## Cd3Pb2Se6Sn in P3m1
MS-PBEl results
median energy of the optical transitions: 2.646 eV

## SiTiZr in P-62m
DFT-PBEsol results
volume: 17.2 Å³ per atom

## RbAu2PSe4 in I222, +0.75% biaxial strain in the (001) plane
DFT-r2SCAN results
hole mass (harmonic mean over directions): 0.650 m_e
energy relative to the unstrained cell: 0.474 meV/atom
mean in-plane stress, positive in tension: 0.341 GPa

## Au2BiInSn in P3m1
DFT-HSE06 results
density of states within about 0.2 eV of the Fermi level: 0.314 states/eV per atom